Computed values

1. tetragonal titanium oxide (Ti<sub>3</sub>O<sub>4</sub>) (I4/mmm, #139), fluorine at the oxygen position (4-fold site), substitution level 1/20: r2SCAN+D3(BJ)-ATM substitution energy 0.85 eV
2. cubic TiNi<sub>2</sub>Al intermetallic (Fm-3m, #225), silicon at the aluminum position, substitution level 1/8: SevenNet-l3i5 (machine-learned potential) substitution energy -0.01 eV
3. monoclinic In<sub>5</sub>GaSe<sub>3</sub>S<sub>3</sub> (Cm, #8): rVV10 formation energy -0.55 eV per atom
4. Sc4Ge2O (I4/mmm), (100) surface, 10.3 Å film: HSE06 hybrid DFT density of states within about 0.2 eV of the Fermi level 0.642 states/eV per atom